Calculated properties

Si<sub>2</sub>H<sub>6</sub>* → SiH<sub>3</sub>SiH<sub>2</sub>* + H* on Co/Si-terminated CoSi(100) with 3.2 Me-amd per nm², 1.56 nm² cell, Me-amd: N,N'-dimethylacetamidinate
functional: rev-vdW-DF2
remark: this method missed its lab check on clean surfaces' barriers; it may split as it lands; the layer has a lower arrangement that the search missed
forward activation barrier from the adsorbed reactant: 0.11 eV

HCO(ads) → CH(ads) + O(ads) on Al-terminated NiAl(100)
functional: rev-vdW-DF2
remark: this method missed its lab check
forward activation barrier from the adsorbed reactant: 0.44 eV

reaction Al(C2H5)3* → Al(C2H5)2* + C2H5* on Al-terminated RuAl(100) precovered with 2.5 acac per nm², 1.61 nm² cell, acac: acetylacetonate
functional: optB88-vdW//rev-vdW-DF2
remark: the same calculation in rev-vdW-DF2 missed its lab check on clean surfaces' barriers
forward activation barrier from the adsorbed reactant: 1.13 eV
transition-state energy referenced to the vapour-phase reactant: -0.22 eV

decomposition of chemisorbed or physisorbed CH<sub>3</sub>CNHCH<sub>2</sub> to surface-bound CH<sub>3</sub>CNHCH and H on Co/Si-terminated CoSi<sub>2</sub>(110)
functional: r2SCAN+rVV10//rev-vdW-DF2
remark: the same calculation in rev-vdW-DF2 missed its lab check
forward activation barrier from the adsorbed reactant: 0.87 eV

Ru(acac)3* ⟶ Ru(CH<sub>3</sub>C(O)CHC(CH<sub>2</sub>)O)(acac)2* + H* over Ru(10-15) at a precoverage of 5.9 CO nm⁻², 1.69 nm² cell, acac: acetylacetonate
functional: rev-vdW-DF2
remark: this method missed its lab check on clean surfaces' barriers
forward activation barrier from the adsorbed reactant: 0.00 eV
change in transition-state energy from the clean surface, with both energies relative to the gas: 1.01 eV

reaction Rh(Me-amd)(CO)2* → Rh(Me-amd)(CO)* + CO* on Rh(111) precovered with 5.7 NH per nm², 1.57 nm² cell, Me-amd: N,N'-dimethylacetamidinate
functional: RPBE//rev-vdW-DF2
forward activation barrier from the adsorbed reactant: 0.31 eV
transition-state energy referenced to the vapour-phase reactant: 0.04 eV
change in transition-state energy from the clean surface, with both energies relative to the gas: 0.62 eV

Al(CH<sub>3</sub>CH(CH<sub>2</sub>)CH<sub>3</sub>)Br* ⟶ AlBr* + CH<sub>3</sub>CH(CH<sub>2</sub>)CH<sub>3</sub>* over the Al termination of D023-type ZrAl<sub>3</sub>(110)
functional: r2SCAN+rVV10//rev-vdW-DF2
remark: the same calculation in rev-vdW-DF2 missed its lab check
forward activation barrier from the adsorbed reactant: 0.44 eV

reaction Ti(N(CH3)2)2Cl2* → Ti(N(CH3)2)2Cl* + Cl* on Al-terminated Al3Ti(110) precovered with 7.1 CH3 per nm², slab cell with a surface area of 1.4 nm²
functional: r2SCAN+rVV10//rev-vdW-DF2
remark: the same calculation in rev-vdW-DF2 missed its lab check on clean surfaces' barriers; an adsorbed state may be short-lived; the layer has a lower arrangement that the search missed; the layer rearranges into a higher form than its reference, and a lower one may exist; the search may have missed a lower arrangement of the layer; the layer is metastable; only an estimate, as no saddle converged
forward activation barrier from the adsorbed reactant: 0.61 eV

cyclo[C(CH<sub>3</sub>)(NCH<sub>3</sub>)N(CH<sub>3</sub>)Si]_ad → SiC(CH<sub>3</sub>)(NCH<sub>3</sub>)<sub>2</sub>_ad on the (0001) surface of Co
functional: optB88-vdW//rev-vdW-DF2
remark: the same calculation in rev-vdW-DF2 missed its lab check; an earlier saddle may be higher; only an estimate, as no saddle converged
forward activation barrier from the adsorbed reactant: 0.71 eV

reaction Sc(CH3C(O)CHC(CH2)O)(acac)* → Sc(acac)* + CH3C(O)CHC(CH2)O* on Sc/Si-terminated ScSi(010) (axes c < a < b), acac: acetylacetonate
functional: rev-vdW-DF2
remark: this method missed its lab check; only an estimate, as no saddle converged
forward activation barrier from the adsorbed reactant: 2.20 eV

AlH(CH<sub>3</sub>)(ads) → Al(CH<sub>3</sub>)(ads) + H(ads) on Al-terminated Ni<sub>2</sub>Al<sub>3</sub>(10-11)
functional: rev-vdW-DF2
remark: this method missed its lab check
forward activation barrier from the adsorbed reactant: 0.25 eV

TaCl* → Ta* + Cl* on Al-terminated Al<sub>3</sub>Ta(110) with 8.6 C/nm² precoverage, slab cell with a surface area of 1.4 nm²
functional: rev-vdW-DF2
remark: this method missed its lab check on clean surfaces' barriers; the surface itself rearranges; the layer has a lower arrangement that the search missed; the saddle has no imaginary mode on a rigid slab; may include a further rebuilding of the surface
forward activation barrier from the adsorbed reactant: 0.94 eV

*MoBr<sub>4</sub> → *MoBr<sub>3</sub> + *Br on Mo(110) predosed with zinc to 14.3 atoms nm⁻², slab cell with a surface area of 1.12 nm²
functional: rev-vdW-DF2
remark: this method missed its lab check on clean surfaces' barriers
forward activation barrier from the adsorbed reactant: 0.48 eV
transition-state energy referenced to the vapour-phase reactant: -1.88 eV

dissociation of adsorbed CH<sub>3</sub>OH into adsorbed CH<sub>3</sub>O and H on Si/Ti-terminated C54 TiSi<sub>2</sub>(131) (a < b < c setting)
functional: rev-vdW-DF2
remark: this method missed its lab check
forward activation barrier from the adsorbed reactant: 0.45 eV
transition-state energy referenced to the vapour-phase reactant: -0.87 eV

reaction SiH3Cl* → SiH3* + Cl* on Si-terminated MnP-type RhSi(011) (axes b < a < c) precovered with 8.8 Cl per nm², slab cell with a surface area of 1.58 nm²
functional: RPBE//rev-vdW-DF2
remark: the reactant is unbound in this method, so this means little
forward activation barrier from the adsorbed reactant: 2.62 eV

SiH<sub>3</sub>N(CH<sub>3</sub>)<sub>2</sub>* → N(CH<sub>3</sub>)<sub>2</sub>* + SiH<sub>3</sub>* on silicon-terminated tetragonal WSi<sub>2</sub>(112) with 6.4 preadsorbed Br/nm², slab cell with a surface area of 1.24 nm²
functional: rev-vdW-DF2
remark: this method missed its lab check on clean surfaces' barriers; the surface itself rearranges; the layer has a lower arrangement that the search missed
forward activation barrier from the adsorbed reactant: 1.77 eV

the reaction SiFCH3* → CH3* + SiF* on Si/Ti-terminated Ti5Si3(0001)
functional: RPBE//rev-vdW-DF2
remark: the program warned about an electronic state
forward activation barrier from the adsorbed reactant: 1.49 eV

the reaction Ir(MeCp)(cod)* → Ir(MeCp)* + cod* on Ir(111) precovered with 5.6 NH per nm², 1.61 nm² cell, cod: 1,5-cyclooctadiene
functional: rev-vdW-DF2
remark: this method missed its lab check on clean surfaces' barriers; the layer has a lower arrangement that the search missed; the search may have missed a lower arrangement of the layer; the path may rise further; only an estimate, as no saddle converged
forward activation barrier from the adsorbed reactant: 2.29 eV
transition-state energy referenced to the vapour-phase reactant: 1.21 eV

the reaction CH3C(CH3)OH* → CH3C(CH2)OH* + H* on Pt(111)
functional: rev-vdW-DF2
remark: this method missed its lab check
forward activation barrier from the adsorbed reactant: 0.71 eV

dissociation of adsorbed Ni(CO)<sub>4</sub> into adsorbed Ni(CO)<sub>3</sub> and CO on mixed Ni/Si-terminated NiSi(111) precovered with 7.8 nickel atoms per nm², slab cell with a surface area of 1.16 nm²
functional: r2SCAN+rVV10//rev-vdW-DF2
remark: the same calculation in rev-vdW-DF2 missed its lab check on clean surfaces' barriers; an adsorbed state may be short-lived; it may split as it lands; the saddle is mainly another motion than the bond's breaking
forward activation barrier from the adsorbed reactant: 0.05 eV

adsorbed Si(CH3)2 splitting into adsorbed SiCH3 and CH3 on θ-CuAl2(101) (Al/Cu-terminated)
functional: rev-vdW-DF2
remark: this method missed its lab check
forward activation barrier from the adsorbed reactant: 1.00 eV

Si<sub>3</sub>H<sub>8</sub>(ads) → SiH<sub>3</sub>SiHSiH<sub>3</sub>(ads) + H(ads) on Si-terminated Mo<sub>3</sub>Si(110), PF<sub>3</sub>-precovered at 3.7 nm⁻², slab cell with a surface area of 1.35 nm²
functional: optB88-vdW//rev-vdW-DF2
remark: the same calculation in rev-vdW-DF2 missed its lab check on clean surfaces' barriers; the layer rearranges into a higher form than its reference, and a lower one may exist; the barrier may be too high, as the path starts above the reactants' lowest state
forward activation barrier from the adsorbed reactant: 0.93 eV
reverse reaction barrier with respect to separately adsorbed products: 1.12 eV

SiH<sub>3</sub>N(CH<sub>3</sub>)<sub>2</sub>* → N(CH<sub>3</sub>)<sub>2</sub>* + SiH<sub>3</sub>* on silicon-terminated tetragonal MoSi<sub>2</sub>(112) with 19.4 preadsorbed Mo/nm², slab cell with a surface area of 1.24 nm²
functional: optB88-vdW//rev-vdW-DF2
remark: the same calculation in rev-vdW-DF2 missed its lab check on clean surfaces' barriers; the surface itself rearranges; the layer rearranges into a lower form than its reference; an adsorbed state may be short-lived; it may split as it lands; the barrier may be too high, as the path starts above the reactants' lowest state; the layer rearranges into a higher form than its reference, and a lower one may exist
forward activation barrier from the adsorbed reactant: 1.45 eV

the reaction CO* → C* + O* on Al-terminated γ-TiAl(110) precovered with 17.5 Al per nm², 1.37 nm² cell
functional: optB88-vdW//rev-vdW-DF2
remark: the same calculation in rev-vdW-DF2 missed its lab check on clean surfaces' barriers
forward activation barrier from the adsorbed reactant: 0.06 eV
reverse reaction barrier with respect to separately adsorbed products: 1.92 eV
transition-state energy referenced to the vapour-phase reactant: -0.76 eV
change in transition-state energy from the clean surface, with both energies relative to the gas: 0.53 eV